Task: estimate the LAK on r²SCAN geometries result for a Zn atom (bonded to 3 O and 1 H; to 4 O without the defect; 1.77 Å from the defect) at an O vacancy holding one H (charge -1; as H on metal; the missing O was bonded to 1 Ga and 3 Zn; nearest metals Ga at 1.7 Å, Zn at 1.8 Å, Zn at 2.1 Å, Ga at 3.7 Å and In at 3.7 Å) in low-density amorphous InGaZnO₄ (4.75 g/cm³) (remark: such values missed their lab check; a learned potential made the glass; it may ionize in a larger cell; metals trap two of the electrons, and in HSE06 such forms are almost never as stable as charge +1).
Answer: ⁶⁷Zn quadrupole coupling constant (C_Q) -20.0 MHz